First-principles data

CaPd2Sn [R-3m, No. 166]; LDA (remark: doubtful: it includes the strain energy of another functional's geometry); formation energy: -0.71 eV/atom
AlInGa2As3Sb [Amm2]; HSE; formation energy: -0.36 eV/atom
TaTiSi [I4/mmm, No. 139]; HSE; formation energy: -0.65 eV/atom
L12 AuCu3 [Pm-3m]; r²SCAN; formation energy: -0.05 eV/atom; vs experimental value: formation enthalpy -26.8 kJ/mol (L12)
HgCd3S2Se2 [R3m]; WC; formation energy: -0.52 eV/atom
Ag2HgPbS2Se2 [Fmm2, No. 42]; r²SCAN; formation energy: -0.21 eV/atom
Cu2SiSe3 [Imm2, No. 44]; AM05 (remark: doubtful: it includes the strain energy of another functional's geometry); formation energy: -0.27 eV/atom
AuAlS2 [P42/m]; r2SCAN+D3(BJ); formation energy: -0.79 eV/atom
GaNbO4 [F-43m]; MS2 (remark: doubtful: it includes the strain energy of another functional's geometry); formation energy: -2.21 eV/atom
TiV2S3Se3 [P3m1, No. 156]; r2SCAN+D3(BJ); formation energy: -1.12 eV/atom
LaAg [Cmcm]; r²SCAN; formation energy: -0.26 eV/atom
Cs3Rb2AuSb2 [R-3m, No. 166]; r2SCAN+D3(BJ)-ATM; formation energy: -0.62 eV/atom
LuMoN3 [Ama2, No. 40]; WC (remark: doubtful: it includes the strain energy of another functional's geometry); formation energy: -0.93 eV/atom
VIr3 [P63/mmc]; HSE (remark: doubtful: it includes the strain energy of another functional's geometry); formation energy: -0.61 eV/atom
Sr4SSe3 [Pmmm]; GGA-PBEsol; formation energy: -2.11 eV/atom
K2CuIrH6 [P-3m1, No. 164]; HSE; formation energy: -0.38 eV/atom